Calculated properties

a dielectric-dependent hybrid + spin-orbit coupling predicts that a β-Al1.5In0.5O3/β-AlIn0.5Ga0.5O3 heterostructure grown on β-Al1.5In0.5O3(001) has a conduction-band offset (second layer minus the first layer) of -0.654 eV, a calculated Eg(first layer) of 6.105 eV and a calculated Eg(second layer) of 5.141 eV.